First-principles data

| formula | symmetry | case | functional | remark | result |
|---|---|---|---|---|---|
| monoclinic HfO2 | P21/c | C on O's site, on the O site with 3 Hf neighbours at a mean 2.08 Å, net spin 0 μB at charge +4 and 1 μB at charge +3, in a metastable form at charge +4 | HISS | it has rearranged away from the named sites; the host also self-traps holes; such values missed their lab check | vertical emission energy if radiative (hole capture at charge +3) 1.34 eV; vertical photoionization energy (hole release from charge +4) 4.34 eV |
| wurtzite GaN | P63mc | In on Ga's site next to a vacancy of N, net spin 1 μB at charge +2 and 0 μB at charge +1 | DFT-HSE06 | such energies were too low in their lab check | vertical emission energy if radiative (electron capture at charge +2) 2.32 eV; vertical photoionization energy (hole release from charge +2) 0.90 eV |
| Si | - | Vac_Si center, net spin 1 μB at charge +1 and 0 μB at charge 0 | DFT-r2SCAN | the spin is unsure; a lower electronic state was found; may be wrong, to judge by measurements; such energies were too low in their lab check | vertical emission energy if radiative (electron capture at charge +1) 0.40 eV; vertical photoionization energy (hole release from charge +1) 0.38 eV |
| β-Si3N4 | P63/m | interstitial Si, net spin 0 μB at charge 0 and 1 μB at charge -1 | DD-r2SCAN | the spin is unsure; a lower electronic state was found; such values missed their lab check | vertical emission energy if radiative (electron capture at charge 0) 0.77 eV; vertical photoionization energy (electron release from charge -1) 3.69 eV; vertical emission energy if radiative (hole capture at charge -1) 3.26 eV; vertical photoionization energy (hole release from charge 0) 6.18 eV |
| low quartz (SiO2) | - | H_i–Mg_Si pair, net spin 0 μB at charge +1 and 1 μB at charge 0, in a metastable form at charge 0 | DFT-HSE06 | it has rearranged away from the named sites; a lower electronic state was found; such energies were too low in their lab check | vertical emission energy if radiative (electron capture at charge +1) 1.22 eV; vertical photoionization energy (hole release from charge +1) 6.61 eV |
| 4H-SiC | - | Vac_C–Cl_C pair, on the quasi-cubic site of C and the quasi-cubic site of C, net spin 0 μB at charge +3 and 1 μB at charge +2, in a metastable form at charge +3 | DD-r2SCAN | such values missed their lab check | vertical emission energy if radiative (electron capture at charge +3) 1.82 eV; vertical photoionization energy (electron release from charge +2) 3.04 eV; vertical emission energy if radiative (hole capture at charge +2) 0.46 eV; vertical photoionization energy (hole release from charge +3) 1.69 eV |